Simulation summary

r2SCAN gives the (021) surface of ZnPdPt2O6 (space group Cmmm) (ending in 2 O over O) an offset of the empty surface band minimum below the bulk CBM of 0.53 eV and a direction-averaged surface stress (tensile positive) of 2.0 N/m.
r2SCAN gives a (112̄0)-oriented surface of Sr₄PtO₆ (space group R3̄c, no. 167) (top layer 2 Sr, then 2 O) an offset of the empty surface band minimum below the bulk CBM of 0.16 eV and a direction-averaged surface stress (tensile positive) of 0.6 N/m.
r2SCAN predicts that a (101̄1)-oriented surface of beta-Be₃N₂ (top layer a half-occupied layer of N, then 2 Be) has an offset of the empty surface band minimum below the bulk CBM of 0.95 eV and a direction-averaged surface stress (tensile positive) of 0.9 N/m.
r²SCAN+rVV10 predicts that the (101) surface of chalcopyrite ZnGeSb2 (space group I-42d) (ending in half a plane of Sb over Zn, Sb and Ge) has an offset of the empty surface band minimum below the bulk CBM of 0.15 eV and a direction-averaged surface stress (tensile positive) of 1.3 N/m.
r2SCAN predicts that a (101)-oriented surface of orthorhombic Ca₂Ge (top layer CaGe, then Ca) has an offset of the empty surface band minimum below the bulk CBM of 0.18 eV and a direction-averaged surface stress (tensile positive) of 0.0 N/m.
r2SCAN gives a (112̄0)-oriented surface of BiGaTeO₆ (space group P312, no. 149) (top layer 2 O, then O) an offset of the empty surface band minimum below the bulk CBM of 0.49 eV and a direction-averaged surface stress (tensile positive) of 0.8 N/m.
r2SCAN gives a (101̄2)-oriented surface of Mg₂CdO₃ (space group P3̄m1, no. 164) (top layer Mg₂CdO₃, then Mg₂CdO₃) an offset of the empty surface band minimum below the bulk CBM of 0.20 eV and a direction-averaged surface stress (tensile positive) of 3.5 N/m.
r²SCAN+U gives the (10-1) surface of Mg3VO4 (space group P2/c) (ending in Mg3VO4 over Mg3VO4) an offset of the empty surface band minimum below the bulk CBM of 1.35 eV and a direction-averaged surface stress (tensile positive) of 3.1 N/m.
r2SCAN predicts that a (101̄0)-oriented surface of Ba₂H₃I (space group P3̄m1, no. 164) (top layer a half-occupied layer of HI, then BaH) has an offset of the empty surface band minimum below the bulk CBM of 0.19 eV and a direction-averaged surface stress (tensile positive) of -0.1 N/m.
r2SCAN gives a (010)-oriented surface of γ-CuMoO₄ (top layer O, then O, Cu, MoO and O) an offset of the empty surface band minimum below the bulk CBM of 0.11 eV and a direction-averaged surface stress (tensile positive) of 0.3 N/m.
r2SCAN predicts that a (011̄2)-oriented surface of SrHf(BO₃)₂ (space group R3̄, no. 148) (top layer O, then B, O, O and SrHf) has an offset of the empty surface band minimum below the bulk CBM of 0.46 eV and a direction-averaged surface stress (tensile positive) of 0.5 N/m.
r2SCAN gives the (100) surface of WO3 (space group P-421m) (ending in half a plane of O over half a plane of O and W) an offset of the empty surface band minimum below the bulk CBM of 0.12 eV and a direction-averaged surface stress (tensile positive) of 3.7 N/m.
r2SCAN predicts that the (01-15) surface of rhombohedral Al4C3 (space group R-3m) (ending in Al over Al and C) has an offset of the empty surface band minimum below the bulk CBM of 1.22 eV and a direction-averaged surface stress (tensile positive) of -1.5 N/m.
r²SCAN+rVV10 predicts that a (110)-oriented surface of chalcopyrite ZnSnSb₂ (top layer Sb, then ZnSn) has an offset of the empty surface band minimum below the bulk CBM of 0.14 eV and a direction-averaged surface stress (tensile positive) of 0.5 N/m.
r²SCAN+U predicts that the (101) surface of Th2S3-type Ti2O3 (space group Pnma) (ending in O over O and Ti) has an offset of the empty surface band minimum below the bulk CBM of 0.12 eV and a direction-averaged surface stress (tensile positive) of 1.7 N/m.
r²SCAN+U predicts that a (001)-oriented surface of BiFe(SeO₃)₃ (space group P2₁2₁2₁, no. 19) (top layer Se, then O) has an offset of the empty surface band minimum below the bulk CBM of 0.18 eV and a direction-averaged surface stress (tensile positive) of -0.1 N/m.
r²SCAN+rVV10 predicts that the (012) surface of C20H28N8Na2NiO6 (space group P-1) (ending in H (out of 3 H) over NH (out of CNH), C (out of C2NH2), CH, CNH2 (out of C2NH2), OH, C (out of CNH), C2O, 2 H (out of 3 H) and Na) has an offset of the empty surface band minimum below the bulk CBM of 1.11 eV and a direction-averaged surface stress (tensile positive) of 0.0 N/m.
r2SCAN predicts that a (010)-oriented surface of AgVTeO₅ (space group P2₁/c, no. 14) (top layer Ag (out of AgO), then O (out of AgO), O, V, O, Te, O and O) has an offset of the empty surface band minimum below the bulk CBM of 0.12 eV and a direction-averaged surface stress (tensile positive) of -0.7 N/m.
r2SCAN gives a (201̄)-oriented surface of Zn₂Sn₂AsP₃ (space group C2, no. 5) (top layer a half-occupied layer of As, then Sn) an offset of the empty surface band minimum below the bulk CBM of 0.22 eV and a direction-averaged surface stress (tensile positive) of 1.7 N/m.
r2SCAN gives the (110) surface of chalcopyrite ZnSiP2 (space group I-42d) (ending in ZnSiP2 over ZnSiP2) an offset of the empty surface band minimum below the bulk CBM of 0.56 eV and a direction-averaged surface stress (tensile positive) of 0.8 N/m.
r²SCAN+rVV10 predicts that a (001)-oriented surface of Cs₃AlP₂ (space group P2₁/c, no. 14) (top layer Cs, then Cs, P, Cs, P, Cs, Cs and Al) has an offset of the empty surface band minimum below the bulk CBM of 0.34 eV and a direction-averaged surface stress (tensile positive) of 0.2 N/m.
r2SCAN predicts that a (112̄0)-oriented surface of BaSrNF (space group R3m, no. 160) (top layer BaSrNF, then BaSrNF) has an offset of the empty surface band minimum below the bulk CBM of 1.28 eV and a direction-averaged surface stress (tensile positive) of -0.5 N/m.
r2SCAN predicts that the (100) surface of Zn2Si2As3P (space group C2) (ending in half a plane of As over ZnSi) has an offset of the empty surface band minimum below the bulk CBM of 0.58 eV and a direction-averaged surface stress (tensile positive) of 1.2 N/m.
r²SCAN+rVV10 predicts that the (10-1) surface of Cs3AlAs2 (space group P21/c) (ending in Cs over Cs and 2 Cs) has an offset of the empty surface band minimum below the bulk CBM of 0.29 eV and a direction-averaged surface stress (tensile positive) of 0.3 N/m.
r²SCAN+U predicts that a (010)-oriented surface of BaFe₂(P₂O₇)F₂ (space group Pmmn, no. 59) (top layer a half-occupied layer of Fe, then O) has an offset of the empty surface band minimum below the bulk CBM of 0.51 eV and a direction-averaged surface stress (tensile positive) of -0.6 N/m.
r2SCAN predicts that a (110)-oriented surface of CaSiP₂ (space group I4̄2d, no. 122) (top layer P, then CaSi) has an offset of the empty surface band minimum below the bulk CBM of 0.48 eV and a direction-averaged surface stress (tensile positive) of 1.1 N/m.
r2SCAN gives a (101̄)-oriented surface of Mg₅CdS₆ (space group C2/m, no. 12) (top layer Mg₅CdS₆, then Mg₅CdS₆) an offset of the empty surface band minimum below the bulk CBM of 0.20 eV and a direction-averaged surface stress (tensile positive) of 1.7 N/m.
r2SCAN predicts that a (101̄0)-oriented surface of AlRhO₃ (space group P6₃/mmc, no. 194) (top layer AlO₂, then Rh₂O₂) has an offset of the empty surface band minimum below the bulk CBM of 1.13 eV and a direction-averaged surface stress (tensile positive) of 0.8 N/m.
r2SCAN predicts that a (100)-oriented surface of MgSn₂O₃ (space group Pnma, no. 62) (top layer O, then MgSn and Sn) has an offset of the empty surface band minimum below the bulk CBM of 0.22 eV and a direction-averaged surface stress (tensile positive) of 0.1 N/m.
r2SCAN gives a (010)-oriented surface of LaRhO₃ (space group Pnma, no. 62) (top layer a half-occupied layer of Rh, then O) an offset of the empty surface band minimum below the bulk CBM of 0.29 eV and a direction-averaged surface stress (tensile positive) of -0.1 N/m.
r2SCAN gives a (001)-oriented surface of chalcopyrite BeSiAs₂ (top layer a half-occupied layer of As, then BeSi) an offset of the empty surface band minimum below the bulk CBM of 0.66 eV and a direction-averaged surface stress (tensile positive) of 1.0 N/m.
r2SCAN predicts that a (102)-oriented surface of LaZn₂PN₄ (space group I4̄2m, no. 121) (top layer N, then N and LaZn₂P) has an offset of the empty surface band minimum below the bulk CBM of 0.18 eV and a direction-averaged surface stress (tensile positive) of -0.3 N/m.